First-principles data

| crystal | symmetry | method | volume [Å³ per atom] |
|---|---|---|---|
| barium molybdenum oxide Ba3MoO6 | P21/c, no. 14 | r2SCANh | 16.8 |
| Sb3AsTe6 | Cm | r2SCAN+D4 | 32.0 |
| MgHg2CdTe4 | I-42m | r2SCAN+rVV10 | 34.4 |
| zirconium boride Zr2B | P42/mnm, no. 136 | r²SCAN | 19.0 |
| intermetallic MnFe5Co6 | Immm, no. 71 | r²SCAN | 11.5 |
| K3As2Te4 | C2/c, no. 15 | r²SCAN | 40.5 |
| intermetallic La4Ag3Ga | Amm2, no. 38 | r²SCAN | 28.5 |
| silver aluminum tin sulfide AgAlSnS4 | P4322, no. 95 | r²SCAN | 20.7 |
| intermetallic Rb2Au12Sn7 | P-3, no. 147 | r²SCAN | 23.2 |
| scandium nickel germanide Sc6Ni2Ge | Immm, no. 71 | r²SCAN | 19.5 |
| nickel oxide Ni2O3 | R-3, no. 148 | r²SCAN | 8.9 |
| Zr7O11N2 | P1, no. 1 | HSE06 | 11.6 |